DFT results

According to rev-vdW-DF2, the band of the Si-O stretch of O bonded to Hf and Si (mixed with the Hf-O stretch of O bonded to Hf and Si; O-C stretch of CH3 bonded to O; one mode per cell) at the reacting site before the step O-Hf(OMe)3* + H2O → O-Hf(OH)(OMe)2* + MeOH (earlier: Hf(OMe)4 monomer binds at O-H and loses OMe as MeOH) on (101)-oriented alpha-cristobalite SiO₂ with 4.9 Q3 Si-OH surface sites per nm² (1.6 nm² surface cell) has an average length of the stretching bonds of 1.616 angstrom.